DFT results

crystal	space group	system	functional	result
Ga7As6Sb	R3m	+3% biaxial strain in the (0001) plane	r2SCAN	ΔE vs. the undeformed cell 19.17 meV atom⁻¹; average of the two in-plane principal stresses (tension taken as positive) 4.199 GPa
Ir8 Ni1	I4/mmm	+1.5% strain along [100], no Poisson relaxation	GFN1-xTB (tight binding)	ΔE vs. the undeformed cell 3.086 meV atom⁻¹; σ (uniaxial, tension positive) 3.905 GPa